Simulation summary

* ZrS(001)/RbSmSe₂(11-20) stack: r2SCAN+rVV10 shortest film–substrate distance 2.88 Å, potential step due to the interface dipole 0.327 eV
* Pd(111)/cubic ZrO₂(111) stack: r2SCAN+rVV10 shortest film–substrate distance 2.12 Å, potential step due to the interface dipole 0.261 eV